DFT results

Experimentally, NaTl (Fd-3m) has a formation enthalpy of -9 kcal/mol (298 K). Calculations on NaTl (sodium thallide) (Pm-3m) with PBE+D3(BJ) (remark: doubtful: it includes the strain energy of another functional's geometry) yield an enthalpy of formation of -0.1 eV atom⁻¹. Calculations on an Ag atom occupying a Mg lattice site in MgSiO3 (magnesium metasilicate) (C2/m) (substituted fraction x = 1/6) with r2SCAN yield a M_tot per cell of 1 μ_B and a maximum atom-resolved spin moment of 0.390 μ_B. Calculations on a Cd atom occupying a Cu lattice site in L12 AlCu3 (substituted fraction x = 1/24) with PBE yield an avg. dopant–NN distance (12 neighbors) of 2.713 angstrom and a lattice volume change on a per-atom basis of 2.263 %. Calculations on the (100) RuPt surface (Pmn21) (6.8 Å thick layer) with r2SCAN yield a DOS within ~0.2 eV of EF of 1.385 states/eV per atom. As measured, AlCu (C2/m) has a formation enthalpy of -9.8 kcal/mol (298 K). Calculations on AlCu (R-3m) with LDA (remark: doubtful: it includes the strain energy of another functional's geometry) yield an enthalpy of formation of -0.1 eV atom⁻¹. With WC, we obtain for N substituting for Ge in diamond-cubic Ge (Fd-3m) (6.25% N) (remark: doubtful: the moment doesn't fit the electron count, so bands are partly filled on this k-mesh) a M_tot per cell of 0.557 μ_B and a maximum atom-resolved spin moment of 0.105 μ_B. Calculations on the (11-20) ZrNbCN surface (R3m) (4.8 Å thick layer) with PBEsol yield a DOS within ~0.2 eV of EF of 0.414 states/eV per atom. With PBEsol, we obtain for Ga4As2BrCl (Pm) an enthalpy of formation of -0.3 eV atom⁻¹. When Cs2SiF6 (Fm-3m) is measured, the formation enthalpy is -2801 kJ/mol (298 K). Calculations on Cs2SiF6 (Fm-3m) with PBEsol yield an enthalpy of formation of -3.2 eV atom⁻¹. With PET-OMat-S+D3(BJ) (machine-learned potential), we obtain for InAlTe2 (P-6m2) a V/N of 33 A^3/atom. Calculations on a neutral Te-on-Se antisite defect (site 2 of 3) in a sheet of InSb3Se3Te3 (supercell of 20 atoms) with r2SCAN yield a VBM depth below vacuum of 5.3 eV. With PBE+D3(BJ), we obtain for a sheet of TiSSe (P63mc) (3 layers) (remark: doubtful) an electron work function of 5.4 eV. Calculations on Cl substituting for S in NaInS2 (R-3m) (1 in 14) with PBEsol yield a length of lattice vector a of 3.822 angstrom, a lattice constant c of 19.91 angstrom, an avg. dopant–NN distance (6 neighbors) of 2.865 angstrom and a lattice volume change on a per-atom basis of 1.242 %. With PBE, we obtain for a neutral O vacancy (4-fold site) in tetragonal SrTiO3 (I4/mcm) (40-atom cell) (remark: doubtful: the moment doesn't fit the electron count, so bands are partly filled on this k-mesh) a M_tot per cell of 1.489 μ_B and a maximum atom-resolved spin moment of 0.162 μ_B. With PBE+D3(BJ), we obtain for Zn3CdSe4 (I-42m) a calculated density of 5.832 g/cm3, an average distance from each atom to its closest neighbor of 2.526 angstrom, a length of lattice vector a of 5.974 angstrom, a lattice constant c of 9.966 angstrom, an average distance between Zn and its 4 nearest neighbours of 2.543 angstrom and an average distance between Cd and its 4 nearest neighbours of 2.668 angstrom. With PBEsol, we obtain for a Ga atom occupying a Pb lattice site in PbSiGe2 (R3m) (25% Ga-doped) a DOS within ~0.4 eV of EF of 0.179 states/eV per atom.